First-principles data

Within r2SCAN+rVV10, free-standing 2H-WSe2 monolayer with F at the Se site (remark: a lower bound, as the guest's own compounds aren't counted; not checked against measurements) is found to have a neutral defect formation energy (W-rich, F from F2 gas) of -1.35 eV and a neutral defect formation energy (Se-rich, F from F2 gas) of -0.54 eV.